DFT results

| crystal | space group | case | theory | computed bandgap energy [eV] |
|---|---|---|---|---|
| trigonal Cd<sub>2</sub>Mg<sub>2</sub>S<sub>3</sub>Te | P3m1 | (11-20) slab, 6.3 Å film | vdW-DF2 | 1.72 |
| orthorhombic Au<sub>3</sub>Ca<sub>2</sub>Y | Cmmm | - | r2SCAN+SOC | 0.00 |
| hexagonal Fe<sub>2</sub>Mo | P6<sub>3</sub>/mmc | (10-10) slab, 8.0 Å film | r2SCAN | 0.00 |
| cubic Mn<sub>2</sub>SiW | Fm-3m | - | HISS | 0.00 |
| CdCN2 | R-3m | (11-20) surface, 12.3 Å film | HSE06 | 3.33 |
| orthorhombic Cu<sub>2</sub>Y<sub>3</sub> | Cmmm | (100) slab, 8.9 Å film | HSE06 | 0.00 |
| monoclinic Co<sub>2</sub>Cu<sub>6</sub>NiPt | Pm | - | r2SCAN | 0.00 |
| orthorhombic AsTeY | Pnma | (001) slab, 4.0 Å film | r2SCAN | 0.00 |